Simulation summary

We ran r²SCAN+D3(BJ) on Mo3ReS8 [Imm2] (+1% biaxial strain in the (010) plane) and found that its longest distance from Mo to its first shell of neighbours is 2.445 Å and its strain normal to the (010) plane is -0.490 %.

When Ge₈Mo₂NbW [Pmmm] (ε_[100] = +2%, uniaxial) is calculated with PBEsol, the longest distance from Mo to its first shell of neighbours is 2.765 Å and the mean transverse strain is -0.535 %.

When MoSi₆W₂ [Fmmm] is calculated with PBEsol, the longest distance from Mo to its first shell of neighbours is 2.618 Å.

We ran r²SCAN+D3(BJ) on Mo₂ReS₈V [Pmm2] ((010) biaxial strain, ε = -2.4%) and found that its longest distance from Mo to its first shell of neighbours is 2.408 Å and its strain normal to the (010) plane is 0.786 %.